First-principles data

Compound, Space group, Case, Theory, Remark, Result
"chlorinated α-Al2O3(0001), with 5.1 terminal Cl and 5.1 bridging OH per nm²", -, "band of the O-H stretch of OH bonded to three Al (7 modes per cell), 1.4 nm² cell", r²SCAN+rVV10, such values missed their lab check in r2SCAN+rVV10, min. harmonic freq. in the band 3596 cm⁻¹; ν̃_harm of the band's highest-wavenumber component 3600 cm⁻¹
aqueous-phase ligand exchange equilibrium [Mo(H2O)6]³⁺ + NH2OH ⇄ [Mo(NH2OH)(H2O)5]³⁺ + H2O, -, "ligand, in any protonation state: hydroxylamine", PBE0-D3(BJ)/SMD//B3LYP-D4 with no outer waters, the same calculation in ωB97M-V/SMD missed its lab check; the method's mean absolute error on like measurements is 8.8 log units, log10 of the stability constant at 25 °C 7.4
perovskite-type BaTiO3, -, "epitaxial (001) film, in-plane biaxial strain of +2%, orthorhombic Amm2, pseudocubic a ≤ b", r²SCAN+rVV10, "this method missed its lab check; the cell is polar, so this may be a frozen ferroelectric's response; r2SCAN+rVV10 missed a lab check of how strain shifts anatase's soft mode", soft phonon frequency for polarization along a 163 cm⁻¹; polar soft-mode frequency ωSM along b 163 cm⁻¹; polar soft-mode frequency ωSM along c 135 cm⁻¹; soft-mode share of the a-axis lattice permittivity 0.21; Δε_soft/ε_ion along b 0.21; soft-mode share of the c-axis lattice permittivity 0.97
amorphous Si3N4 with 4.3 NH2 and 4.3 NH per nm², -, "Cl atom (bonded to Si; accepting an H bond from N) of intact adsorbed SiH2Cl2, coverage 0.86 per nm²", r²SCAN ΔSCF on r²SCAN+rVV10 geometries, "not checked against measurements; one small patch, and a learned potential made the glass; the surface is metastable, as it has a lower form", Cl 2p3/2 binding energy shift relative to Cl bonded to Si in gas-phase SiH2Cl2 -3.93 eV; Cl 2p3/2 initial-state shift vs. Si-bound Cl in SiH2Cl2(g) -2.53 eV; final-state effect on the Cl 2p3/2 core-electron binding energy shift from Cl bonded to Si in gaseous SiH2Cl2 -1.40 eV
rhombohedral LaAlO3, R-3c, "N on O's site, charge +3, atom: O with 1 N at 1.51 Å, 1 Al at 1.96 Å and 3 La at 2.47 to 2.85 Å, 1.5 Å from the defect", r²SCAN, -, QTAIM atomic charge of O in the ground state -0.99 e; change in O Bader charge relative to the perfect crystal 0.56 e
a-SiO2 (4.1 OH/nm²), -, "Si atom (in a molecule with no bond to the surface; bonded to 3 O and C) of intact adsorbed (3-aminopropyl)triethoxysilane, adsorbate coverage of 0.69 per nm²", HSE06 ΔSCF on r²SCAN+rVV10 geometries, "not checked against measurements; one small patch, and a learned potential made the glass; the surface is metastable, as it has a lower form", core-level Si 2p3/2 binding-energy shift (relative to Si bonded to 3 O and C in gaseous APTES) 0.78 eV
amorphous In-Ga-Zn oxide (In:Ga:Zn = 2:2:1), -, "O atom (bonded to 2 In and 1 Ga; 2.97 Å from the defect) (the lower in coupling of 2 such) at interstitial H (charge -1; as H on metal; nearest metals In at 1.9 Å, In at 2.0 Å, In at 2.8 Å, In at 3.1 Å and In at 3.4 Å)", LAK on r²SCAN geometries, such values missed their lab check; a learned potential made the glass; usually not the lowest form at this charge, ¹⁷O NMR quadrupolar coupling parameter C_Q 3.69 MHz
CuAu-ordered Ga0.5Al0.5As, -, "F_i defect, atomically ordered alloy", HSE, a lower state may be missing; this method missed its lab check, most positive stable charge 1 e; q_min (lowest stable charge state) -1 e